Calculated properties

With HSE06, we obtain for MnZrO3 (R-3) a computed least direct gap of 4.57 eV and a computed band gap with spin-orbit coupling of 4.48 eV.